Computed values

Crystal; Space group; Case; Functional; Remark; Result; experiment
α-quartz SiO2; P3221; Li substituting for Si, 4.17% Li; r²SCAN; -; "net spin moment of the cell 3 μB; largest spin moment on one atom 0.672 μB"; -
tetragonal silver hexafluorotantalate; No. 132; Br substituting for F (Br_{F}) (site 1 of 2), substitution level 1/24; DFT-LDA; doubtful: it includes the strain energy of another functional's geometry; substitution energy 2.54 eV; -
trigonal In2Ga4P5As; No. 156; Si substituting for Ga (Si_{Ga}) (site 2 of 4), substitution level 1/16; r²SCAN; -; "lattice constant a 3.996 Å; lattice constant c 19.52 Å; mean distance from the doped site to its 4 nearest neighbours 2.349 Å; change in volume per atom 0.135 %"; -
L12 NbRu3; -; In substituting for Nb (In_{Nb}), substitution level 1/8; r²SCAN; doubtful; substitution energy 2.05 eV; -
(101)-oriented tetragonal MoPt3Cu2 surface; No. 123; thickness t = 10.7 Å; r²SCAN; -; density of states within about 0.2 eV of the Fermi level 0.643 states/eV per atom; -
PdPt9Al6; Cm; middle pair; r²SCAN; -; "density of states within about 0.4 eV of the Fermi level 0.280 states/eV per atom; interaction energy of the pair (negative for attraction) 0.001 eV"; -
trigonal zirconium molybdate; No. 164; Cu substituting for Mo (Cu_{Mo}), x_Cu = 25%; PBEsol+DMFT; -; "largest lasting moment of a d shell in the paramagnet 0.036 μB; largest instantaneous moment of a d shell 0.662 μB"; -
LaSc5Rh4; P4/mmm; (101) surface, 12.6 Å film; GGA-PBEsol; -; surface energy 1.86 J/m²; -
Cu3Au-type PtNi3; -; Mo substituting for Pt (Mo_{Pt}), substitution level 1/8; PET-OMat-S (machine-learned potential); -; substitution energy 0.15 eV; -
orthorhombic Au4Ag3Bi; No. 51; Cd substituting for Au (Cd_{Au}) (site 1 of 2), substitution level 1/16; mBEEF; -; density of states within about 0.4 eV of the Fermi level 0.274 states/eV per atom; -
BaSr2Zn3O6; C2; -; MACE-MPA-0 (machine-learned potential); -; formation energy -2.18 eV per atom; -
alpha-cristobalite germanium oxide; No. 92; H substituting for O (H_{O}), substitution level 1/16; DD-r2SCANH; doubtful; computed widest gap near the Fermi level 3.395 eV; undoped GeO2 (rutile, P42/mnm): band gap 4.68 eV
cubic potassium trifluoroargentate(II); No. 221; -; DFT-LDA; -; formation energy -1.98 eV per atom; -
monoclinic HfZr2TaSe8; No. 10; Sb substituting for Se (Sb_{Se}) (site 3 of 4), substitution level 1/16; r2SCAN+rVV10; -; "lattice constant a 6.434 Å; lattice constant b 3.706 Å; lattice constant c 12.45 Å; mean distance from the doped site to its 3 nearest neighbours 2.831 Å; change in volume per atom 1.023 %"; -
BaLa2Zn3; P4/mmm; -; PET-OMAD-S (machine-learned potential); "doubtful: it relaxed to a cell whose proportions differ from the given one's by over 8%; without LO-TO splitting"; highest zone-center phonon frequency 124 cm⁻¹; -
tetragonal Ag2TlAlS4; No. 82; Si substituting for Al (Si_{Al}), substitution level 1/4; GGA-PBEsol; -; substitution energy 1.44 eV; -
trigonal ZrSiC2; No. 156; neutral vacant C site (Va_{C}) (site 4 of 8), 48-atom supercell; GGA-PBEsol; -; "mean outward shift of the defect site's first shell of neighbours -0.125 Å; largest shift of a host atom 0.137 Å"; -
karrooite (magnesium dititanate); No. 63; Na substituting for Mg (Na_{Mg}), substitution level 1/6; GGA-PBEsol; doubtful: the moment doesn't fit the electron count, so bands are partly filled on this k-mesh; "net spin moment of the cell 0.552 μB; largest spin moment on one atom 0.062 μB"; -
triclinic Ta2Ru5Al3; No. 2; Hg substituting for Al (Hg_{Al}) (site 1 of 2), substitution level 1/9; mBEEF; -; density of states within about 0.4 eV of the Fermi level 0.405 states/eV per atom; -
(110)-oriented tetragonal MgSc2Mn surface; No. 123; thickness t = 8.9 Å; DFT-LDA; -; work function 3.66 eV; -
trigonal Cd5Zn3S8; No. 156; -; SOGGA; -; "computed widest gap near the Fermi level 1.119 eV; computed gap between filled and empty levels 1.119 eV"; -
Mo2S3Te; -; vanadium substituting for Mo (next to 4 S and 2 Te) in a sheet, substitution level 1/12; r2SCAN+rVV10; doubtful; electron affinity 5.94 eV; -
Fe4PdNi7; P-1; (001) surface, 18.4 Å film; HSE; -; work function 4.85 eV; -
Ni2AgSn; -; (100)-cut slab, approximately 9 Å in thickness, {0001}-oriented with respect to the parent hexagonal axes; GGA-PBEsol; -; "lattice constant a 5.399 Å; lattice constant b 9.647 Å; mean distance to the nearest neighbour 2.559 Å; height between the outermost atoms 7.145 Å"; -